Computed values

Calculations on the gas-phase reaction Ru(C2H5)Cp(CO)2 + B(OH)(OSiH3)2 → Ru(OB(OSiH3)2)Cp(CO)2 + C2H6 (second reactant: a molecular model of boron's hydroxyl; surface modeled: silica) with ωB97X-D3(BJ) yield a 298 K reaction entropy at 1 bar of -36.5 J/(mol K) and a ΔZPE of reaction of -3.4 kJ mol⁻¹.
With ωB97X-D3(BJ), we obtain for the homogeneous gas reaction in which MoBr₄ oxidatively adds H₂ to afford MoH₂Br₄ a 298 K reaction entropy at 1 bar of -119.2 J/(mol K) and a ΔZPE of reaction of 17.5 kJ mol⁻¹.